PBE run on Mo4Fe2C in Fd-3m finished: volume = 13.0 Å³/atom
PET-OMat-S (machine-learned potential) run on In6GaNAs6 in R3m finished: energy of formation = -0.05 eV/atom
PBE+D3(BJ) run on CdHgSeTe in P3m1, -1% biaxial strain in the (0001) plane finished: volume = 32.0 Å³/atom
SevenNet-0+D3(BJ) (machine-learned potential) run on ordered Ge2.5Si0.5N4 in F-43m finished: lowest optical phonon at the zone centre (negative if imaginary) = 139.9 cm⁻¹